evGW0@PBEsol predicts that Ba2CaSeO6 (Fm-3m) has a computed band-gap energy of 5.11 eV.

HSE gives SrMgZnAl2 (I-4m2) a computed band-gap energy of 0.00 eV.

revPBE0 gives Sn4SSeTe2 (R3m) (+3.6% biaxial strain in the (11-20) plane) (remark: doubtful: the cells may differ in a second way, such as a distortion that only some of them made, so their differences needn't come from the stated change) a computed band-gap energy of 1.01 eV.

GW (G0W0@PBEsol) predicts that CsCl-type cobalt aluminide ([110]–[001] shear strain: +2.4%) has a computed band-gap energy of 0.00 eV. In the lab, unstrained CoAl (Pm-3m) shows a band gap of 0 eV (metallic, no gap).

r2SCANh predicts that MgIn2SeSTe2 (P1) has a computed band-gap energy of 2.07 eV.

SCAN gives Ir (iridium) (I4/mmm) a computed band-gap energy of 0.00 eV. Measurements on Ir (fcc, Fm-3m) find a band gap of 0 eV (a metal, no gap).

HSE gives Be2CdHgSe4 (I-4) a computed band-gap energy of 2.23 eV.

HSE predicts that Ti6GaC (R-3) has a computed band-gap energy of 0.00 eV.

optB88-vdW predicts that ScCo3C (Pm-3m) has a computed band-gap energy of 0.00 eV.

HSE06+D3(BJ) predicts that W2SnS3Se3 (Cm) (-1.6% biaxial strain in the (001) plane) has a computed band-gap energy of 0.96 eV.

PBEsol+DMFT gives CrMo2Ru6Si3 (Immm) a computed band-gap energy of 0.00 eV.

GW (G0W0@PBE) gives Li3WO3F3 (R3) a computed band-gap energy of 7.56 eV.